Relaxed structures from a DFT study of the etch step (*Ge)(*GeH)2Ge• + HF(g) → (*Ge)(*GeH)2GeF + H(g) (the dangling bond taking F from HF) on Ge(110), with one H on each top Ge atom

They can include metastable forms and reference structures, such as a clean host or a free molecule. Learned potentials proposed many of the starting structures, and made any amorphous part.

A slab (FGe60H24, net moment 1 μB), relaxed in r2SCAN+rVV10 with the first 24 atoms held:
85
Lattice="11.9997 0 0 0 11.3135 0 0 0 25" pbc="T T F"
H 2 0.518 6
H 6 0.518 6
H 10 0.518 6
H 0 3.724 6
H 4 3.724 6
H 8 3.724 6
H 2 6.175 6
H 6 6.175 6
H 10 6.175 6
H 0 9.381 6
H 4 9.381 6
H 8 9.381 6
Ge 2 1.414 7.253
Ge 6 1.414 7.253
Ge 10 1.414 7.253
Ge 0 2.828 7.253
Ge 4 2.828 7.253
Ge 8 2.828 7.253
Ge 2 7.071 7.253
Ge 6 7.071 7.253
Ge 10 7.071 7.253
Ge 0 8.485 7.253
Ge 4 8.485 7.253
Ge 8 8.485 7.253
Ge 2.001 0.001 9.235
Ge 9.999 0.001 9.235
Ge 0 4.244 9.233
Ge 4 4.246 9.232
Ge 8 4.246 9.232
Ge 1.999 5.658 9.235
Ge 6 5.658 9.237
Ge 10.001 5.658 9.235
Ge 0 9.901 9.234
Ge 3.999 9.899 9.233
Ge 8.001 9.9 9.233
Ge 6 11.309 9.23
Ge 1.999 1.416 11.227
Ge 6 1.421 11.219
Ge 10.001 1.416 11.227
Ge 0 2.832 11.225
Ge 4 2.832 11.228
Ge 8.001 2.833 11.228
Ge 2.001 7.073 11.225
Ge 6 7.073 11.229
Ge 9.999 7.073 11.225
Ge 0 8.492 11.23
Ge 4 8.49 11.227
Ge 8 8.49 11.227
Ge 2.001 0.004 13.221
Ge 9.999 0.004 13.221
Ge 0 4.245 13.218
Ge 4.003 4.256 13.214
Ge 7.997 4.256 13.213
Ge 1.994 5.664 13.222
Ge 6 5.673 13.237
Ge 10.006 5.664 13.222
Ge 0 9.903 13.225
Ge 3.997 9.899 13.223
Ge 8.003 9.9 13.223
Ge 6 11.311 13.225
Ge 1.996 1.433 15.194
Ge 10.004 1.433 15.194
Ge 6 1.457 15.172
Ge 0 2.821 15.192
Ge 3.993 2.82 15.2
Ge 8.007 2.82 15.2
Ge 2 7.091 15.194
Ge 6 7.108 15.211
Ge 10 7.091 15.194
Ge 0 8.473 15.197
Ge 3.994 8.481 15.203
Ge 8.007 8.482 15.203
H 1.997 0.541 16.449
H 10.003 0.541 16.449
H 0 3.718 16.444
H 3.996 3.726 16.445
H 8.004 3.726 16.445
H 1.997 6.19 16.443
H 10.003 6.19 16.443
H 0 9.372 16.447
H 3.973 9.388 16.443
H 8.027 9.389 16.442
H 6 6.202 16.456
H 5.999 11.251 17.055
F 5.999 10.615 17.746

A slab (FGe60H24, net moment 1 μB), relaxed in r2SCAN+rVV10 with the first 24 atoms held:
85
Lattice="11.9997 0 0 0 11.3135 0 0 0 25" pbc="T T F"
H 2 0.518 6
H 6 0.518 6
H 10 0.518 6
H 0 3.724 6
H 4 3.724 6
H 8 3.724 6
H 2 6.175 6
H 6 6.175 6
H 10 6.175 6
H 0 9.381 6
H 4 9.381 6
H 8 9.381 6
Ge 2 1.414 7.253
Ge 6 1.414 7.253
Ge 10 1.414 7.253
Ge 0 2.828 7.253
Ge 4 2.828 7.253
Ge 8 2.828 7.253
Ge 2 7.071 7.253
Ge 6 7.071 7.253
Ge 10 7.071 7.253
Ge 0 8.485 7.253
Ge 4 8.485 7.253
Ge 8 8.485 7.253
Ge 2 0.001 9.235
Ge 9.999 0.001 9.234
Ge 0 4.244 9.233
Ge 4 4.245 9.232
Ge 8 4.245 9.232
Ge 1.999 5.658 9.235
Ge 6 5.657 9.236
Ge 10.001 5.658 9.235
Ge 0 9.901 9.234
Ge 3.999 9.9 9.233
Ge 8.001 9.9 9.233
Ge 6 11.31 9.23
Ge 1.998 1.415 11.228
Ge 5.999 1.421 11.219
Ge 10.002 1.415 11.227
Ge 0 2.833 11.227
Ge 3.998 2.831 11.228
Ge 8.002 2.831 11.228
Ge 2 7.074 11.224
Ge 5.999 7.073 11.227
Ge 9.999 7.073 11.226
Ge 0 8.492 11.229
Ge 4 8.49 11.227
Ge 8 8.489 11.227
Ge 2.001 0.005 13.224
Ge 10 0.004 13.222
Ge 0 4.247 13.221
Ge 4 4.253 13.213
Ge 7.999 4.252 13.214
Ge 1.994 5.666 13.223
Ge 5.999 5.663 13.228
Ge 10.004 5.666 13.225
Ge 0.001 9.903 13.224
Ge 3.997 9.899 13.223
Ge 8.002 9.902 13.22
Ge 5.998 11.311 13.224
Ge 1.999 1.43 15.2
Ge 10.007 1.434 15.193
Ge 6.004 1.451 15.173
Ge 0.004 2.82 15.193
Ge 3.996 2.817 15.201
Ge 8.007 2.817 15.2
Ge 1.999 7.092 15.196
Ge 5.995 7.095 15.199
Ge 9.997 7.096 15.198
Ge 0 8.476 15.198
Ge 3.996 8.478 15.201
Ge 7.995 8.478 15.195
H 10.008 0.54 16.447
H 0 3.718 16.445
H 4 3.724 16.445
H 8.005 3.725 16.444
H 1.996 6.19 16.444
H 6 6.195 16.448
H 9.998 6.195 16.447
H 0 9.376 16.447
H 3.995 9.382 16.444
H 7.991 9.388 16.438
H 1.999 0.537 16.452
H 5.387 0.317 17.223
F 4.978 11.268 17.985

A slab (FGe60H24, net moment 1 μB), relaxed in r2SCAN+rVV10 with the first 24 atoms held:
85
Lattice="11.9997 0 0 0 11.3135 0 0 0 25" pbc="T T F"
H 2 0.518 6
H 6 0.518 6
H 10 0.518 6
H 0 3.724 6
H 4 3.724 6
H 8 3.724 6
H 2 6.175 6
H 6 6.175 6
H 10 6.175 6
H 0 9.381 6
H 4 9.381 6
H 8 9.381 6
Ge 2 1.414 7.253
Ge 6 1.414 7.253
Ge 10 1.414 7.253
Ge 0 2.828 7.253
Ge 4 2.828 7.253
Ge 8 2.828 7.253
Ge 2 7.071 7.253
Ge 6 7.071 7.253
Ge 10 7.071 7.253
Ge 0 8.485 7.253
Ge 4 8.485 7.253
Ge 8 8.485 7.253
Ge 2.001 0.001 9.234
Ge 9.999 0 9.234
Ge 0 4.244 9.233
Ge 4 4.244 9.233
Ge 8 4.245 9.231
Ge 2 5.657 9.235
Ge 5.999 5.657 9.235
Ge 10 5.658 9.235
Ge 0.001 9.902 9.232
Ge 4 9.9 9.233
Ge 7.999 9.9 9.233
Ge 6 11.312 9.234
Ge 2 1.414 11.227
Ge 5.999 1.418 11.229
Ge 10.002 1.415 11.226
Ge 0.001 2.832 11.226
Ge 3.999 2.83 11.228
Ge 8 2.829 11.224
Ge 2.003 7.073 11.226
Ge 5.999 7.072 11.227
Ge 9.998 7.076 11.224
Ge 0.002 8.49 11.225
Ge 4.001 8.491 11.228
Ge 7.997 8.491 11.228
Ge 2.001 0.003 13.221
Ge 5.998 0.014 13.247
Ge 0.001 4.249 13.217
Ge 4 4.242 13.219
Ge 7.999 4.258 13.204
Ge 1.999 5.664 13.223
Ge 5.994 5.66 13.225
Ge 10.006 5.667 13.222
Ge 0.003 9.901 13.219
Ge 4.003 9.905 13.222
Ge 7.995 9.905 13.222
Ge 10.001 11.31 13.216
Ge 1.998 1.434 15.192
Ge 5.983 1.417 15.249
Ge 10.013 1.427 15.187
Ge 0.003 2.822 15.188
Ge 3.994 2.821 15.215
Ge 7.997 2.787 15.161
Ge 2.001 7.091 15.197
Ge 5.999 7.089 15.198
Ge 10 7.096 15.195
Ge 0.002 8.476 15.194
Ge 4.001 8.475 15.194
Ge 7.998 8.475 15.193
H 1.98 0.535 16.442
H 10.006 0.538 16.444
H 3.961 3.739 16.446
H 8.074 3.73 16.4
H 11.995 3.716 16.442
H 1.997 6.194 16.448
H 5.999 6.189 16.448
H 10.002 6.195 16.445
H 0 9.377 16.443
H 4.006 9.379 16.442
H 7.994 9.379 16.441
H 6.835 3.736 17.556
F 6.144 3.758 18.18

A slab (FGe60H24, net moment 1 μB), relaxed in r2SCAN+rVV10 with the first 24 atoms held:
85
Lattice="11.9997 0 0 0 11.3135 0 0 0 25" pbc="T T F"
H 2 0.518 6
H 6 0.518 6
H 10 0.518 6
H 0 3.724 6
H 4 3.724 6
H 8 3.724 6
H 2 6.175 6
H 6 6.175 6
H 10 6.175 6
H 0 9.381 6
H 4 9.381 6
H 8 9.381 6
Ge 2 1.414 7.253
Ge 6 1.414 7.253
Ge 10 1.414 7.253
Ge 0 2.828 7.253
Ge 4 2.828 7.253
Ge 8 2.828 7.253
Ge 2 7.071 7.253
Ge 6 7.071 7.253
Ge 10 7.071 7.253
Ge 0 8.485 7.253
Ge 4 8.485 7.253
Ge 8 8.485 7.253
Ge 2.001 0.001 9.235
Ge 9.999 0.001 9.235
Ge 0 4.244 9.233
Ge 4 4.245 9.232
Ge 8 4.245 9.232
Ge 1.999 5.657 9.234
Ge 6 5.657 9.237
Ge 10.001 5.657 9.234
Ge 0 9.901 9.234
Ge 3.999 9.9 9.233
Ge 8 9.899 9.233
Ge 6 11.31 9.231
Ge 1.999 1.415 11.228
Ge 6 1.421 11.22
Ge 10.001 1.415 11.228
Ge 0 2.831 11.225
Ge 3.999 2.832 11.229
Ge 8 2.832 11.229
Ge 2.001 7.073 11.225
Ge 6 7.073 11.229
Ge 9.999 7.073 11.225
Ge 0 8.491 11.229
Ge 4 8.489 11.227
Ge 8 8.489 11.227
Ge 2.001 0.003 13.221
Ge 9.999 0.003 13.222
Ge 0 4.245 13.218
Ge 4.003 4.254 13.215
Ge 7.996 4.254 13.215
Ge 1.995 5.663 13.222
Ge 6 5.67 13.235
Ge 10.005 5.663 13.222
Ge 0 9.902 13.224
Ge 3.997 9.899 13.222
Ge 8.002 9.899 13.223
Ge 6 11.311 13.227
Ge 1.996 1.433 15.193
Ge 6 1.446 15.183
Ge 10.003 1.433 15.194
Ge 0 2.82 15.191
Ge 3.996 2.816 15.2
Ge 8.003 2.816 15.201
Ge 2.001 7.09 15.194
Ge 6 7.105 15.209
Ge 9.999 7.09 15.193
Ge 0 8.472 15.195
Ge 3.994 8.48 15.202
Ge 8.006 8.48 15.201
H 1.994 0.54 16.447
H 10.004 0.54 16.447
H 0 3.719 16.442
H 3.997 3.723 16.444
H 8.003 3.724 16.444
H 1.997 6.188 16.442
H 10.003 6.189 16.442
H 0.001 9.37 16.446
H 3.977 9.387 16.442
H 8.024 9.387 16.442
H 6 6.2 16.454
H 6.009 11.234 17.108
F 6.007 10.601 17.8
